First-principles data

[r2SCAN meta-GGA] V_OH defect (one H inside an O vacancy) in a-Ga-Sn-Zn-O with Ga:Sn:Zn = 1:2:4, charge 0, with H bonded to Ga at 1.55 Å, and 2.78 Å from the nearest O (remark: a learned potential made the glass): Bader charge of H = -0.38 e
[rev-vdW-DF2] reaction Co(Me-amd)2(g) + 4 HCOOH(g) → Co(s) + 4 HCN(g) + 8 CO(g) + 11 H2(g), Me-amd: N,N'-dimethylacetamidinate (remark: this method missed its lab check, putting depositions too far uphill): electronic reaction energy = 16.34 eV, reaction free energy with each gas at 1 bar (200 °C) = 1.71 eV, reaction free energy with each gas at 1 bar (300 °C) = -0.73 eV, reaction free energy with each gas at 1 bar (400 °C) = -3.18 eV